Task: estimate the PET-OMat-S (machine-learned potential) result for ordered Sn0.25Si0.25Ge0.5 in P3m1, no. 156 (-1.5% uniaxial strain along [11-20]).
Answer: elastic strain energy 1.908 meV per atom and applied uniaxial stress (σ > 0 for tension) -1.503 GPa